Computed values

Within r²SCAN+rVV10 shifted to the HSE06 gap, RbPrIn2Br6 (space group R3) is found to have a n(E ⊥ c) at 589 nm of 2.07 and an index of refraction for c-polarized light (589 nm) of 2.03.
Within DFT (r2SCAN), Cu9O2(PO4)4(OH)2 (space group P-1) is found to have a splitting between the top valence band and the next same-spin band of 0.00 eV.